## a 4-atom Pd cluster on Ru(0001), with a quarter layer of O in hcp hollows (2×2)
r2SCAN+rVV10 results
remark: the slab's magnetism may be an artefact; this method missed its lab check; reactions weren't searched for, so a lower one may exist
energy of a surface-bond-breaking form relative to the ground-state intact form: -0.35 eV

## a 3-atom W cluster on monolayer MoS2
r2SCAN+rVV10 results
remark: this method missed its lab check; reactions weren't searched for, so a lower one may exist
energy of a surface-bond-breaking form relative to the ground-state intact form: -3.06 eV

## a 2-atom Rh cluster on TiN(111), with a full layer of O in the places of the next N
r2SCAN+rVV10 results
remark: an idealized termination; this method missed its lab check; reactions weren't searched for, so a lower one may exist
energy of a surface-bond-breaking form relative to the ground-state intact form: -0.65 eV

## Al_4 on clean InP(110)
r2SCAN+rVV10 results
remark: this method missed its lab check; reactions weren't searched for, so a lower one may exist
energy of a surface-bond-breaking form relative to the ground-state intact form: -0.66 eV

## a 5-atom Rh cluster on α-cristobalite SiO2(101) with 4.9 single silanols per nm²
r2SCAN+rVV10 results
remark: this method missed its lab check; reactions weren't searched for, so a lower one may exist
energy of a surface-bond-breaking form relative to the ground-state intact form: -1.20 eV

## 2-atom Mo cluster on clean W2N(001) in the tetragonal β-Mo2N structure type
PBEsol results
remark: the surface is metastable, as it has a lower form; the same calculation in r2SCAN+rVV10 missed its lab check; reactions weren't searched for, so a lower one may exist
energy of a surface-bond-breaking form relative to the ground-state intact form: -2.33 eV

## a 5-atom Ta cluster on bare GaN(10-10)
r2SCAN+rVV10 results
remark: this method missed its lab check; reactions weren't searched for, so a lower one may exist
energy of a surface-bond-breaking form relative to the ground-state intact form: -1.82 eV

## Co_2 cluster on a 1T-PtSe2 monolayer
r2SCAN+rVV10 results
remark: this method missed its lab check; reactions weren't searched for, so a lower one may exist
energy of a surface-bond-breaking form relative to the ground-state intact form: -1.84 eV

## Mo cluster of 4 atoms on θ-TaN(0001) with the next N layer fully replaced by NH
PBEsol results
remark: an idealized termination; the same calculation in r2SCAN+rVV10 missed its lab check; reactions weren't searched for, so a lower one may exist
energy of a surface-bond-breaking form relative to the ground-state intact form: -1.75 eV